First-principles data

Task: estimate the vdW-DF-cx result for the neutral Vac(Sn) defect (site 2 of 2) in a sheet of Ge1 Se2 Sn1 (32-atom cell) (remark: doubtful).
Answer: E_vac − EF 4.79 eV

Q: What does DFT-PBEsol give for Ca4 Co1 Mg2 Rh3 (space group C2)?
A: The volumetric mass density is 4.614 g/cm3, the average nearest-neighbor distance ⟨dNN⟩ is 2.724 Å, the length of lattice vector a is 9.668 Å, the cell length b is 5.619 Å, the cell length c is 8.510 Å and the cell angle beta (conventional cell) is 116.2 °.

Q: What does vdW-DF give for Ba3 Fe1 O6 Sb2 (10-10) (space group P-3m1) (15.0 Å film) (remark: not the ground state)?
A: The E_vac − EF is 2.69 eV.

Task: estimate the DFT-r2SCAN result for a neutral C interstitial in Y4SiPTe2 (space group P2/m) (32-atom cell, from the pure elements).
Answer: defect formation energy 1.81 eV

Task: estimate the DFT-PBEsol result for the Se(P) defect in a sheet of Al1 Li1 P2 S6 (1 in 8) (remark: doubtful).
Answer: electron affinity (EA) 5.14 eV

Q: What does DFT-PBEsol give for K substituting for Sr (9-fold site) in Sr5Ag2Zn (space group Fmmm) (1 in 20)?
A: The DOS near EF (about ±0.4 eV) is 0.755 states/eV per atom.

Task: estimate the PBEsol+D3 result for the Te(Sb) defect (8-fold site) in Ba1 Ca1 Sb2 Zn1 (space group Cmc21) (1 in 12) (remark: doubtful: it includes the strain energy of another functional's geometry).
Answer: energy of substitution -0.41 eV

Q: What does DFT-HSE06 give for La1 N1 O2 Sc2 (space group P-3m1)?
A: The calculated E_gap is 0.00 eV.

Task: estimate the DFT-r2SCAN result for Pb4 S1 Se3 (010) (space group C2/m) (10.7 Å film).
Answer: ionisation energy 4.62 eV

Q: What does TM give for Ti5S4 (space group I4/m) (remark: doubtful: it includes the strain energy of another functional's geometry)?
A: The formation energy is -1.39 eV per atom.

Q: What does DFT-PBEsol give for a neutral Al vacancy (next to 6 Al, 4 Ti and 2 Zr) in ZrTi2Al5 (space group C2/m) (32-atom cell) (remark: doubtful: it relaxed to a cell whose proportions differ from the given one's by over 8%)?
A: The DOS near EF (about ±0.4 eV) is 0.568 states/eV per atom.

Q: What does HISS give for Gd1 Pt1 Si1 (110) (space group I41md) (5.8 Å film)?
A: The magnetization M is 2.47 Bohr magnetons per atom.

Task: estimate the PBEsol+D3 result for As1 Mg8 O2 S5 (space group P1) (close pair) (remark: doubtful: it includes the strain energy of another functional's geometry).
Answer: pair binding energy (negative = bound) -1.410 eV

Q: What does DFT-r2SCAN give for the (100) surface of GaAl2AsSb2 (space group I-4m2) (10.6 Å film)?
A: The electron affinity (EA) is 4.21 eV.

Q: What does DFT-HSE06 give for Zn substituting for Ga (10-fold site) in YRuGa3 (space group Pm-3m) (1 in 18)?
A: The DOS near EF (about ±0.4 eV) is 0.349 states/eV per atom.

Q: What does DFT-PBEsol give for Nb2 Si1 (100) (space group I4/mcm) (6.1 Å film)?
A: The DOS near EF (about ±0.2 eV) is 1.486 states/eV per atom.